Calculated properties

When K3BS3 (P21/c, No. 14) is calculated with r²SCAN+rVV10, the electron effective mass is 3.30 m_e.